crystal & symmetry & functional & formation enthalpy [eV per atom] \\
\hline
Sb$_4$PO$_4$Cl & C2/m, No. 12 & LDA & -0.95 \\